Calculations on the reaction Zn(CH3)2(g) → ZnCH3* + CH3* (dissociative adsorption; ZnCH3 goes to the As atom and CH3 to the Ga atom) at two bonded surface atoms (bare Ga and bare As) on clean (111)A surface of GaAs with 2×2 reconstruction (surface supercell of 1.66 nm²) with r2SCAN+rVV10 yield a d(Zn–As) at the TS (bond formed) of 2.39 Å, a d(C–Ga) at the TS (bond formed) of 2.09 Å, a transition-state interatomic distance of the Zn–C bond broken in the reaction of 2.38 Å and a lower bound on the imaginary frequency of the transition state of 44 1/cm.